crystal & functional & remark & thermochemical onset at 0 K [eV] \\
\hline
the gas-phase dissociative electron attachment e⁻ + SnMe2Br → SnMeBr⁻ + CH3 & ωB97M-V//ωB97X-D3(BJ) & not checked against measurements & 0.13 \\